Within optB86b-vdW, a neutral missing Hf atom (site 2 of 2) in rhombohedral Hf2TaAlC3 (space group R3m, #160) (relative to the pure elements, supercell of 28 atoms) (remark: doubtful: it includes the strain energy of another functional's geometry) is found to have an energy of formation of 7.67 eV.
Within hybrid DFT (HSE06), a neutral missing Nb atom (site 2 of 3) in monoclinic Nb3WV2C6 (space group Pm, #6) (relative to the pure elements, supercell of 24 atoms) (remark: doubtful: it includes the strain energy of another functional's geometry) is found to have an energy of formation of 4.53 eV.
Within MACE-MPA-0 (machine-learned potential), a neutral La vacancy in LaRhGa5 (space group P4/mmm) (28-atom cell, from the pure elements) is found to have an energy of formation of 3.40 eV.
Within r2SCAN+D3(BJ), a neutral H vacancy in SrH2S2 (space group P-3m1) (45-atom cell, from the pure elements) is found to have an energy of formation of 1.71 eV.
Within rev-vdW-DF2, a neutral missing Si atom in cubic CoAlSi (space group F-43m, #216) (relative to the pure elements, supercell of 24 atoms) (remark: doubtful: it includes the strain energy of another functional's geometry) is found to have an energy of formation of 2.97 eV.
A neutral O vacancy (next to 1 Hf and 2 Ti) in Hf2TiGeO8 (space group Pmmm) (36-atom cell, from the pure elements) was studied in MACE-MPA-0 (machine-learned potential), where its energy of formation equals 4.28 eV.
Within DFT (PBEsol), a neutral Rh vacancy in Cr2RhN (space group P-6m2) (36-atom cell, from the pure elements) is found to have an energy of formation of 3.36 eV.
A neutral Nb antisite on the Pd site (site 2 of 5) in tetragonal NbPd14Au (space group P4/mmm, #123) (relative to the pure elements, supercell of 32 atoms) was studied in DFT (PBEsol), where its energy of formation equals -1.49 eV.
Within MS0, a neutral Pd self-interstitial in rhombohedral Pd3AuSn2Sb6 (space group R-3, #148) (relative to the pure elements, supercell of 24 atoms) (remark: doubtful: it includes the strain energy of another functional's geometry) is found to have an energy of formation of 0.22 eV.
Within DFT (r2SCAN), a neutral S antisite on the Se site in monoclinic Rb2Cd2SSe2 (space group C2/m, #12) (relative to the pure elements, supercell of 28 atoms) is found to have an energy of formation of 0.02 eV.
Within DFT (PBEsol), a neutral missing O atom (next to 2 Al and 1 Te) in orthorhombic CoAl2TeO8 (space group Cmmm, #65) (relative to the pure elements, supercell of 24 atoms) (remark: doubtful) is found to have an energy of formation of 3.06 eV.
A neutral Hg antisite on the S site (next to 3 Cd and 1 Hg) in trigonal Cd7HgS2Se6 (space group P3m1, #156) (relative to the pure elements, supercell of 32 atoms) was studied in GAM (remark: doubtful: it includes the strain energy of another functional's geometry), where its energy of formation equals 3.41 eV.